Calculated properties

harmonic transition-state theory on RPBE//rev-vdW-DF2 predicts that the reaction NH* → H* + N* on Al-terminated D023-ZrAl3(110) has a log10 of the forward rate coefficient in s⁻¹ at 200 °C of -0.7, a log10 of the forward rate coefficient in s⁻¹ at 300 °C of 1.8, a log10 of the forward rate coefficient in s⁻¹ at 400 °C of 3.5 and a log10 of the backward rate constant in site⁻¹ s⁻¹ at 300 °C and unit coverages of 3.0.

harmonic transition-state theory on optB88-vdW//rev-vdW-DF2 gives the reaction cyclo[C(C)CHCHCHCH]* → CHCHC(C)CHCH* on Si-terminated HfSi(210) (axes b < c < a) (remark: the same calculation in rev-vdW-DF2 missed its lab check on barriers) a log10 of the forward rate coefficient in s⁻¹ at 200 °C of -1.0, a log10 of the forward rate coefficient in s⁻¹ at 300 °C of 1.4, a log10 of the forward rate coefficient in s⁻¹ at 400 °C of 3.2 and a log10(k_rev/s⁻¹) at 300 °C of 5.3.